Simulation summary

Within r²SCAN+rVV10, an isolated slab with 8 metal-atom layers built from bulk P21/c ZrO2 in the (110) orientation (NH3 coverage of 1 per 39 Å² on each side) (remark: not checked against measurements) is found to have a layer-resolved ECoN averaged over both slab faces, cation layer 1 from the surface of 5.7, a layer-resolved ECoN averaged over both slab faces, cation layer 2 from the surface of 6.5, a layer-resolved ECoN averaged over both slab faces, cation layer 3 from the surface of 6.7 and a layer-resolved ECoN averaged over both slab faces, cation layer 4 from the surface of 6.7.
Within r²SCAN+rVV10, an isolated slab with 8 metal-atom layers built from bulk P21/c HfO2 in the (-101) orientation (3 O per face in a 35 Å² surface unit cell, each replaced with 2 F) (remark: not checked against measurements) is found to have a layer-resolved ECoN averaged over both slab faces, cation layer 1 from the surface of 5.7, a layer-resolved ECoN averaged over both slab faces, cation layer 2 from the surface of 7.2, a layer-resolved ECoN averaged over both slab faces, cation layer 3 from the surface of 6.7 and a layer-resolved ECoN averaged over both slab faces, cation layer 4 from the surface of 6.8.
Within r²SCAN+rVV10, a vacuum-separated Hf0.5Zr0.5O2 (111) slab containing 3 cation planes and constructed from the non-centrosymmetric orthorhombic structure (space group Pca2_1) (c-axis polarization, plane-by-plane Hf/Zr alternation, 1 extra F⁻ on the + surface and as many F in place of O on the − surface per 45 Å² cell) (remark: not checked against measurements) is found to have an effective coordination number CN_eff for cation plane 1, starting from the surface with positive polarization charge of 5.8, an effective coordination number CN_eff for cation plane 2, starting from the surface with positive polarization charge of 6.7 and an effective coordination number CN_eff for cation plane 3, starting from the surface with positive polarization charge of 5.9.
a free-standing (100)-oriented anatase TiO2 film (I41/amd, 8 cation layers thick) (2×1 surface unit cell, area 72 Å², NH3 adsorbed on both sides, 2 on each) was studied in r²SCAN+rVV10 (remark: not checked against measurements), where its layer-resolved ECoN averaged over both slab faces, cation layer 1 from the surface equals 5.0, its layer-resolved ECoN averaged over both slab faces, cation layer 2 from the surface equals 5.7, its layer-resolved ECoN averaged over both slab faces, cation layer 3 from the surface equals 5.9 and its layer-resolved ECoN averaged over both slab faces, cation layer 4 from the surface equals 5.9.